| compound | symmetry | system | method | result |
|---|---|---|---|---|
| K₃RbSnGeAs₄ | P1 | - | r2SCAN+D3(BJ) | computed bandgap 1.3 eV |
| SrMgRh2Ge2 | P-3m1 | - | r2SCAN+SOC | average volume per atom 19 Å^3/atom |
| HfPtAg₂ intermetallic | I4/mmm | - | SOGGA | average volume per atom 17 Å^3/atom |
| MgZn₃S₂Te₂ | C2 | +1.6% uniaxial deformation along [100], cell otherwise fixed | r2SCAN | computed direct gap E_g,dir 2.159 eV |
| titanium cobalt sulfide TiCoS₂ | P3̄1m | - | r2SCAN | computed bandgap 0.0 eV |
| potassium dichloroiodate | P6₃/mmc | - | HSE06 | computed bandgap 3.2 eV |
| CsRbGe2F6 | Pm | - | DD-r2SCANH | computed bandgap 6.9 eV |
| Ga₄N₃As | Cm | - | PBEsol | mean density of states in a window of roughly ±0.4 eV centred on E_F 0.070 states/eV per atom |